LaPmBr5 (space group P21/m) by r2SCAN+rVV10 shifted to the HSE06 gap → refractive index at 589 nm (at 33° from a) 2.05, refractive index at 589 nm (at 31° from c) 2.32, refractive index at 589 nm (along b) 2.33
orthorhombic Cu1 F8 Mg2 Na1 (space group Cmmm, No. 65) by r2SCAN shifted to the HSE06 gap → refractive index at 589 nm (along a) 1.56, refractive index at 589 nm (along b) 1.57, refractive index at 589 nm (along c) 1.56
rhombohedral Cs2 F12 In3 Tl1 (space group R-3m, No. 166) by r2SCAN shifted to the HSE06 gap → refractive index at 589 nm (across c) 1.53, refractive index at 589 nm (along c) 1.56
triclinic Br6 K2 Ra1 (space group P-1, No. 2) by r2SCAN+rVV10 shifted to the HSE06 gap → refractive index at 589 nm (at 35° from a) 1.73, refractive index at 589 nm (at 54° from c) 1.75, refractive index at 589 nm (at 53° from b) 2.92
monoclinic Ba2 O5 Y2 (space group C2/m, No. 12) by r2SCAN shifted to the HSE06 gap → refractive index at 589 nm (at 11° from c) 1.95, refractive index at 589 nm (at 23° from a) 1.96, refractive index at 589 nm (along b) 1.98
monoclinic Ba3 O9 V2 Zr1 (space group C2, No. 5) by r2SCAN+U shifted to the HSE06 gap → refractive index at 589 nm (along b) 2.30, refractive index at 589 nm (at 44° from c) 2.33, refractive index at 589 nm (at 44° from a) 2.40
beta-MnB4O7 by r2SCAN+U shifted to the HSE06 gap → refractive index at 589 nm (along a) 1.72, refractive index at 589 nm (along b) 1.73, refractive index at 589 nm (along c) 1.75
Tl3Ac2PuS6 (space group C2/m) by r2SCAN+rVV10 shifted to the HSE06 gap → refractive index at 589 nm (nearly perpendicular to the ab plane) 2.38, refractive index at 589 nm (along b) 2.41, refractive index at 589 nm (at 4° from a) 2.42
Sr3CoScO6 (space group R-3c) by r2SCAN+U shifted to the HSE06 gap → refractive index at 589 nm (across c) 1.99, refractive index at 589 nm (along c) 2.12
MgBr2·H2O (space group Pnma) by r2SCAN+rVV10 shifted to the HSE06 gap → refractive index at 589 nm (along a) 1.78, refractive index at 589 nm (along b) 1.76, refractive index at 589 nm (along c) 1.76
C24H16CuF6O4 (space group P-1) by r2SCAN+rVV10 shifted to the HSE06 gap → refractive index at 589 nm (at 46° from c) 1.52, refractive index at 589 nm (at 40° from b) 1.87, refractive index at 589 nm (at 37° from a) 2.11
orthorhombic Ga1 S9 Sb1 Tb4 (space group Aea2, No. 41) by r2SCAN shifted to the HSE06 gap → refractive index at 589 nm (along a) 2.92, refractive index at 589 nm (along b) 2.85, refractive index at 589 nm (along c) 2.76
orthorhombic Na3 S4 Ta1 (space group Fdd2, No. 43) by r2SCAN shifted to the HSE06 gap → refractive index at 589 nm (along a) 2.23, refractive index at 589 nm (along b) 2.21, refractive index at 589 nm (along c) 2.24
Ba3NiRuSbO9 (space group P-3m1) by r2SCAN+U shifted to the HSE06 gap → refractive index at 589 nm (across c) 2.22, refractive index at 589 nm (along c) 2.26
orthorhombic N5 Nb1 Sr5 (space group Pbcm, No. 57) by r2SCAN shifted to the HSE06 gap → refractive index at 589 nm (along a) 2.50, refractive index at 589 nm (along b) 2.57, refractive index at 589 nm (along c) 2.52
triclinic C13H14OS (space group P-1, No. 2) by r2SCAN+rVV10 shifted to the HSE06 gap → refractive index at 589 nm (at 24° from a) 1.60, refractive index at 589 nm (at 48° from b) 2.07, refractive index at 589 nm (at 42° from b) 2.27
rhombohedral Cd1 F6 Pd1 (space group R-3, No. 148) by r2SCAN shifted to the HSE06 gap → refractive index at 589 nm (across c) 1.80, refractive index at 589 nm (along c) 1.83
Na(NH3)I (space group P21/m) by r2SCAN+rVV10 shifted to the HSE06 gap → refractive index at 589 nm (at 28° from c) 1.71, refractive index at 589 nm (along b) 1.74, refractive index at 589 nm (at 41° from a) 1.75
BaSnF6 (space group R-3) by r2SCAN shifted to the HSE06 gap → refractive index at 589 nm (across c) 1.51, refractive index at 589 nm (along c) 1.53
monoclinic ordered KIn1.5Ga0.5Br3 (space group C2/m, No. 12) by r2SCAN+rVV10 shifted to the HSE06 gap → refractive index at 589 nm (at 49° from a) 2.27, refractive index at 589 nm (along b) 2.27, refractive index at 589 nm (at 34° from c) 2.28
tetragonal Li2 Pb1 S4 Si1 (space group I-42m, No. 121) by r2SCAN shifted to the HSE06 gap with spin–orbit coupling → refractive index at 589 nm (across c) 2.99, refractive index at 589 nm (along c) 2.90
NaB3SeO7 (space group P21/c) by r2SCAN shifted to the HSE06 gap → refractive index at 589 nm (nearly perpendicular to the ab plane) 1.57, refractive index at 589 nm (at 5° from a) 1.59, refractive index at 589 nm (along b) 1.67
tetragonal Au2 F8 Sr1 (space group I422, No. 97) by r2SCAN shifted to the HSE06 gap → refractive index at 589 nm (across c) 1.59, refractive index at 589 nm (along c) 1.69
triclinic C8H18BrNO2SZn (space group P-1, No. 2) by r2SCAN+rVV10 shifted to the HSE06 gap → refractive index at 589 nm (at 5° from a) 1.60, refractive index at 589 nm (at 28° from b) 1.64, refractive index at 589 nm (at 40° from c) 1.67
CaThV2O8 (space group I-4m2) by r2SCAN shifted to the HSE06 gap → refractive index at 589 nm (across c) 2.01, refractive index at 589 nm (along c) 2.19
tetragonal Li2 O9 S2 V1 (space group I4cm, No. 108) by r2SCAN+U shifted to the HSE06 gap → refractive index at 589 nm (across c) 1.62, refractive index at 589 nm (along c) 1.73
triclinic Ag1 Br8 Li2 U1 (space group P-1, No. 2) by r2SCAN+U shifted to the HSE06 gap → refractive index at 589 nm (at 46° from c) 1.23, refractive index at 589 nm (at 24° from b) 1.95, refractive index at 589 nm (at 32° from a) 2.00
CrVO4 (space group Pmn21) by r2SCAN+U shifted to the HSE06 gap → refractive index at 589 nm (along a) 3.44, refractive index at 589 nm (along b) 3.23, refractive index at 589 nm (along c) 3.50
triclinic Cl6 H1 Pu1 Rb2 (space group P-1, No. 2) by r2SCAN+rVV10 shifted to the HSE06 gap → refractive index at 589 nm (at 35° from c) 1.62, refractive index at 589 nm (at 58° from a) 1.64, refractive index at 589 nm (at 37° from a) 1.67
monoclinic Er2 Se6 Tb1 Tl3 (space group C2/m, No. 12) by r2SCAN+rVV10 shifted to the HSE06 gap → refractive index at 589 nm (along a) 2.94, refractive index at 589 nm (along b) 2.94, refractive index at 589 nm (perpendicular to the ab plane) 3.08
triclinic B1 O4 V1 (space group P-1, No. 2) by r2SCAN shifted to the HSE06 gap → refractive index at 589 nm (at 40° from c) 2.05, refractive index at 589 nm (at 46° from b) 2.07, refractive index at 589 nm (at 34° from a) 2.10
tetragonal Al1 B1 S4 Zn1 (space group I-4, No. 82) by r2SCAN shifted to the HSE06 gap → refractive index at 589 nm (across c) 2.35, refractive index at 589 nm (along c) 2.34